Simulation summary

Crystal; Space group; Case; Theory; Remark; Result
3C-SiC; F-43m; Sn on C's site, charge +3, 3 unpaired electrons, no free-carrier scattering, 1e20 defects/cm³; HSE06 (partly with r2SCAN force constants) + T-matrix and Boltzmann transport; "the same calculation in r2SCAN missed its lab check on dopants that give free carriers; the defect's scattering is probably a little low; leaves out scattering by the defect's spin or reorientation; may not be converged in the phonon mesh; from a small supercell, whose images affect the defect strongly"; LTC at room temperature with the defect modelled solely by changes in interatomic force constants 252 W/mK
bixbyite yttria; -; complex of substitutional aluminum on the yttrium site and a vacant oxygen site, q = 0, point group C1; RPBE at r2SCAN's lattice; -; mean Al–O distance (defect Al to 3 O neighbours) 1.893 Å
the reaction CH2C(C)CH2* → CH2CC* + CH2* on Al-terminated Ni2Al3(10-11); -; -; optB88-vdW//rev-vdW-DF2; not checked against measurements; reaction energy with each species adsorbed separately 0.19 eV
Sn substitution for Si at the (113) TB of C54 TiSi2; -; substituted atom: Si, distance to boundary plane: 2.7 Å, area per solute: 0.72 nm², axis convention: a < b < c; DFT (r2SCAN); not checked against measurements; ΔE_seg from a substitutional site in bulk TiSi2 (negative = attractive) -0.09 eV
vacuum-separated ZrO2 (-111) slab containing 6 cation layers and constructed from the monoclinic structure (space group P21/c); -; clean surfaces, 1 substitutional Sn for Zr in a 44 Å² lateral cell, dopants in the second cation layer; r2SCAN on r2SCAN+rVV10 geometries; the same calculation in r2SCAN+rVV10 missed its lab check; segregation energy from the film's middle (negative if favorable) -0.056 eV per Sn
HCOOH* dissociation to HCOO* + H* on (CH3)3CN/Mo(321) with 3.0 (CH3)3CN species/nm²; -; A = 1.67 nm²; optB88-vdW//rev-vdW-DF2; "the same calculation in rev-vdW-DF2 missed its lab check on clean surfaces' barriers; the layer rearranges into a lower form than its reference; the layer has a lower arrangement that the search missed; counts from the reactant's rearranged layer; the search may have missed a lower arrangement of the layer"; energy barrier for the surface reaction from the adsorbed initial state 0.59 eV
gas-phase protolysis Ti(CH3)(NH2)Cp2 + NH3 → Ti(NH2)2Cp2 + CH4; -; -; transition-state theory with Eckart tunneling on PW6B95-D3(BJ)//ωB97X-D3(BJ); the same calculation in ωB97M-V missed its lab check on rates; "log10(k∞/cm³ molecule⁻¹ s⁻¹) at 100 °C -33.5; log10(k∞/cm³ molecule⁻¹ s⁻¹) at 200 °C -29.2; log10(k∞/cm³ molecule⁻¹ s⁻¹) at 300 °C -26.4; log10(k∞/cm³ molecule⁻¹ s⁻¹) at 400 °C -24.3"
H out-diffusion at the N-terminated ε-TaN(10-11) surface; -; 1.2 at./nm² of H, subsurface-to-surface migration between the most stable sites, starting depth up to 2.15 Å, not corrected for tunneling; BEEF-vdW + harmonic transition-state theory on rescaled rev-vdW-DF2 geometries and vibrations; not checked against measurements; "log₁₀[k(200 °C)/s⁻¹] 12.9; log₁₀[k(300 °C)/s⁻¹] 13.0; log₁₀[k(400 °C)/s⁻¹] 13.0"
diamond (Fd-3m) with 1.56% of the C atoms replaced by Sb (2.8×10²¹ cm⁻³); -; neutral dopants on a regular lattice, r2SCAN cell of the dopant-free crystal, SOC off; LAK on r2SCAN geometries; not checked against measurements; "change in energy with doping of the lowest level arising from valence band edge splitting -1.742 eV; VBM spectral weight (lowest split component) 8 %; shift of the second-lowest VBM sublevel (doped − undoped) 0.169 eV; spectral weight of the second-lowest sublevel of the split valence band edge 88 %"
SiO2(101) (α-cristobalite, 4.9 single silanols/nm²); -; "band of the rock of CH3 bonded to N (mixed with the antisymmetric deformation of CH3 bonded to N; Si-N stretch of N bonded to two C and Si; the highest in wavenumber of 4 such; one mode per cell) at the reacting site after the step O-H* + SiMe2(NMe2)2 → O-SiMe(NMe2)2* + CH4, simulation cell of 1.6 nm²"; r2SCAN+rVV10; "not checked against measurements; the product may have lower forms"; out-of-plane IR intensity per cell 15 km/mol
alpha-quartz GeO2; P3121; vacancy of Ge, net spin 0 μB at charge 0 and 1 μB at charge -1, in a metastable form at charge -1; HISS; "one charge is never the lowest (negative U); from an extrapolated curve; such barriers missed their lab check, and real ones can be far lower"; "nonradiative electron capture barrier in the Marcus approximation, charge state 0 before capture 0.16 eV; hole capture barrier from Marcus theory (initial charge state -1) 2.07 eV"
SiHCl2 on Co/Si-terminated CoSi(100) in the presence of preadsorbed CH2CHCH2 (3.4 × 10¹⁴ cm⁻²); -; A = 1.17 nm²; rev-vdW-DF2; the layer rearranges into a higher form than its reference, and a lower one may exist; "d(Cl_ads–Co_surf), shortest 2.43 Å; d(Si_ads–Co_surf), shortest 2.21 Å; minimum Si(ads)-Si(surf) bond distance 2.61 Å; d_Cl–Si of the adsorbed species 2.21 Å; d_Si–H of the adsorbed species 1.50 Å"
amorphous phase of In-Ga-Zn-O with 2:3:1 cation stoichiometry; -; "Ga atom (bonded to 4 O; 2.68 Å from the defect) at interstitial H (charge -1; as a hydroxyl; nearest metals Zn at 2.3 Å, Zn at 2.4 Å, In at 2.6 Å, Ga at 2.6 Å and Ga at 2.7 Å)"; DFT (r2SCAN); "not checked against measurements; a learned potential made the glass; metals trap two of the electrons, and in HSE06 such forms are almost never as stable as charge +1; includes a lasting rearrangement of the glass; without the cell's charged background, about 0.2 eV higher per unit of positive charge; with the core hole its sign may differ"; "initial-state Ga 1s core-level binding energy shift relative to the Ga average in the defect-free film 0.08 eV; initial-state ΔBE(Ga 1s) vs. the same atom without the defect 0.36 eV"
the reaction Rh(CH2CHCHCH2)(Cp)* → Rh(Cp)* + CH2CHCHCH2* on Rh(211) precovered with 7.9 NH per nm²; -; 1.78 nm² cell; harmonic transition-state theory on RPBE//rev-vdW-DF2; may be too fast, as any rise to the separated fragments isn't counted; log10(reaction probability per collision from the gas) at 300 °C, site blocking by the layer ignored -26.1
m-zirconium dioxide; -; complex of substitutional titanium on the zirconium site and a vacant oxygen site, charge-state-specific ground-state geometry; hybrid DFT (HSE06); "the supercell may bias an open shell's anisotropy; not checked against measurements"; "∂E^f/∂ε_biax, (001) plane, tensile ε > 0, q = +1, EF = VBM 87 meV/%; dE_f/dε (uniaxial stress ∥ [100], tensile ε > 0, q = +1, EF = E_VBM) 32 meV/%"
rutile cell of 8 TiO2 formula units with 2 Ti replaced with Ga and 1 O atom removed; -; coherent (110) epitaxy on MoO2, most stable of the configurations tested, P1, ideal rutile setting with a ≤ b; r2SCAN+rVV10; "not checked against measurements; for one orientation of the dopants; the film keeps a shear from its dopants' order"; "a 4.755 Å; unit-cell edge length b 4.766 Å; unit-cell edge length c 2.781 Å"
an extra He atom in amorphous Ti35Si22N43; -; in one cell, at the highest saddle of the easiest endless path, with nearby atoms N 1.99, Ti 1.99, N 2.03, Ti 2.30, Ti 2.43 Å away, without zero-point energy; DFT (r2SCAN); "not checked against measurements; the glass itself settled at a site, which makes this unsure; a most stable site has a host atom moved to another place, and a lower one may have been missed; for H in metallic glasses such barriers are mostly above the measured ones; a learned potential made the glass"; energy barrier to diffusion E_diff 2.24 eV
clean Cu(111); -; "surface Cu atom (bonded to 9 Cu, and to P of the adsorbate; 0.1 Å above the adsorbate-free surface's top heavy atom) beside intact adsorbed PF3, at a coverage of 1.14/nm²"; r2SCAN ΔSCF on r2SCAN+rVV10 geometries; its lab check passed, but had no case like this; "EB(Cu 2p3/2) (EF = 0, calibrated to one experimental line) 933.44 eV; ΔEB(Cu 2p3/2) relative to the substrate line 0.64 eV; initial-state contribution to the Cu 2p3/2 core-level shift relative to the substrate peak 0.91 eV; final-state term of ΔEB(Cu 2p3/2) relative to the substrate peak -0.27 eV"
freestanding (001)-oriented HfO2 thin film 6 cation layers thick, cut from the ferroelectric orthorhombic Pca2_1 phase; -; bulk P ∥ c, 1×2 cell, 2 × [OH⁻(ads) on the +P face, H⁺(ads) on the −P face] + 1 Ca_Hf + 1 V_O per 52 Å² cell, central layers doped; r2SCAN+rVV10; "not checked against measurements; includes a lasting rearrangement of the host; includes a rearrangement of a face"; solution energy per Ca, taking up rock-salt CaO and giving off monoclinic HfO2 -0.030 eV per Ca
amorphous In-Ga oxide (In:Ga = 1:5); -; "O atom (bonded to 3 Ga; 3.27 Å from the defect) at interstitial H (charge +1; as a hydroxyl; nearest metals Ga at 2.4 Å, Ga at 2.5 Å, Ga at 2.7 Å, Ga at 2.7 Å and In at 3.5 Å)"; LAK on r2SCAN geometries; "such values missed their lab check; a learned potential made the glass; includes a lasting rearrangement of the glass"; ¹⁷O QCC (C_Q) 4.50 MHz
ferroelectric o-phase (Pca21) ZrO2 (111) layer between two grounded Re (0001) contacts; -; thickness 6 cation layers, hcp-Re strained to the film's in-plane lattice, single domain, abrupt interfaces, cubic fluorite as the polarization reference; r2SCAN+rVV10; not checked against measurements; out-of-plane electric field Ez inside the film (negative if antiparallel to P) -1.5 MV/cm
bimolecular gas-phase abstraction step CF3 + Al(C2H5)3 → CHF3 + Al(C2H4)(C2H5)2; -; -; ωB97X-D3(BJ); -; "Hirshfeld partial charge on the Al atom of the first product 0.48 e; d(C–H) of the new bond in the second product 1.10 Å; C–H Mayer bond order in the second product (new bond) 0.99; Hirshfeld atomic charge of C in the second reaction product 0.21 e"
atomic I adsorbed on Ru(0001) precovered with 0.6 cymene per nm²; -; 1.59 nm² cell, cymene: p-cymene; optB88-vdW//rev-vdW-DF2; "the same calculation in rev-vdW-DF2 missed its lab check on clean surfaces; the clean surface's cell may differ in width"; E_ads − E_ads(clean surface), positive if weaker 0.10 eV
Al(CH3CH(CH2)CH3)2(Me-amd) adsorbed on Al/Co-terminated CoAl(110); -; Me-amd: N,N'-dimethylacetamidinate; rev-vdW-DF2; "this method missed its lab check on binding energies; the program warned about an electronic state"; "harmonic Gibbs free energy of adsorption at 10 Pa and 300 °C -0.10 eV; harmonic Gibbs free energy of adsorption at 10 Pa and 400 °C 0.25 eV"
platinum dialuminide (PtAl2); Fm-3m; fluorite phase, constant 2 GPa hydrostatic tensile prestress, uniaxial tension along [100] with all other stresses relaxed, stress and strain measured from the prestressed state; DFT (r2SCAN); past the first instability in r2SCAN; "bond length d of the most stretched Al–Al pair at a tensile strain of 55% 4.594 Å; bond length d of the most stretched Al–Al pair at a tensile strain of 57.5% 4.668 Å; bond length d of the most stretched Al–Al pair at a tensile strain of 60% 4.742 Å"
Cr monomer on monolayer MoTe2; -; -; rev-vdW-DF2; "the same calculation in r2SCAN+rVV10 missed its lab check on barriers; a closer site of lower spin may have been missed"; activation energy for adatom hopping along the easiest direction 0.212 eV
reaction H2* → 2 H* on Si-terminated MnP-type RhSi(011) (axes b < a < c) precovered with 18.9 F per nm²; -; A = 1.58 nm²; optB88-vdW//rev-vdW-DF2; "not checked against measurements; the surface itself rearranges; the layer rearranges into a lower form than its reference; an adsorbed state may be short-lived; the layer has a lower arrangement that the search missed; may include a further rebuilding of the surface"; reaction energy with each species adsorbed separately 5.14 eV
ML HfSe2/ML Al2Se3 vdW heterostructure (Al2Se3 in the polar α-In2Se3 phase); -; 1×1/1×1 stacking, polar layer strained to match, polarization pointing toward HfSe2 on its tetrahedral side; rev-vdW-DF2 with spin-orbit coupling; "not checked against measurements; rough, as the gap is nearly or fully closed; a negative gap means that bands overlap"; theoretical bandgap energy -0.04 eV
BiSbTe3; P2/m; substitutional cadmium on the bismuth site, chemically ordered alloy; DD-RSH-CAM; -; "nearest-neighbor Cd-Te distance (charge state -1) 2.96 Å; off-centre displacement of the Cd atom at charge -1 0.09 Å"
aqueous cleavage of the Si-O bond of Si(OH)3-OPO(OH)2 (a cluster model of phosphosilicate glass) by F⁻ with NH4⁺; -; microsolvated by 3 additional H2O, c(preassociated etchant) = 1 mol/L, associative path; PBE0-D3(BJ)/SMD//B3LYP-D4; "this method missed its lab check; the change with temperature is unreliable"; log10 of the Eyring rate constant per bond (s⁻¹) at 80 °C and 1 M preassociated etchant 6.6
hydroxylated rutile-SnO2(110) carrying 4.7 terminal OH nm⁻² and 4.7 bridging OH nm⁻²; -; reaction O-H* + SnMe4 → O-SnMe3* + CH4 (first ligand exchange), surface supercell of 1.29 nm²; r2SCAN+rVV10; sensitive to the slab's thickness; "transition-state interatomic distance of the H–C bond made in the reaction 1.30 Å; transition-state interatomic distance of the Sn–O bond made in the reaction 3.28 Å; TS bond length of the O–H bond that is cleaved 1.37 Å; TS bond length of the Sn–C bond that is cleaved 2.26 Å; lower bound on the imaginary frequency of the transition state 937 cm-1"
the reactant complex of the gas-phase reaction CoCp2 + Si(OH)3(Si(OH)3) → Co(Si(OH)3)Cp + Si(OH)3(cyclo[CHCHCHCHCH]); -; "doublet; second reactant: a molecular model of an oxygen vacancy, which is an Si-Si bond; surface modeled: silica"; ωB97X-D3(BJ); -; "distance between the Si and C atoms that become bonded in the reaction 3.76 Å; Si-C Mayer bond order (bond formed by the reaction) 0.00"